First-principles data

MgV4Rh5 (P4/mmm) was studied in r²SCAN, where its Curie-Weiss temperature θ$_{CW}$ equals 51 K. Within r²SCAN+rVV10, SrAuBi$_{3}$ (Pmn2$_{1}$, #31) is found to have a modulus of the gold nuclear quadrupole coupling e²Qq/h of 82.4 MHz and a maximum gold nuclear quadrupole resonance (NQR) frequency of 46.7 MHz. V on Mg's site in perovskite KMgF3 (Pm-3m) was studied in r²SCAN with HSE06 band edges, where its E$_{ZPL}$ (hole capture, initial charge 0) equals 5.41 eV, its E$_{rel}$ (h⁺ capture at q = 0) equals 1.79 eV, its mean phonon energy E$_{ph}$ for capture of a hole by the 0 charge state equals 61 meV, its emission maximum assuming radiative hole capture by a center of charge 0 equals 3.62 eV and its PL FWHM (300 K, hole capture, initial charge 0) equals 0.85 eV. O vacancy in Mg2SiO4 (P-3m1) (site 6i at 0.19 0.81 0.22) was studied in r²SCAN with HSE06 band edges (remark: further charges may be stable), where its E(2+/0) - E$_{VBM}$ equals 3.46 eV and its E$_{CBM}$ - E(2+/0) equals 3.21 eV.